DFT results

AgPtZn₇ [Fmm2] was studied in PET-OMat-S (machine-learned potential), where its E_f equals -0.15 eV/atom.

Within HSE06 hybrid DFT, Ag4ZnIn2 [C2/m] (remark: doubtful: it includes the strain energy of another functional's geometry) is found to have an E_f of -0.01 eV/atom.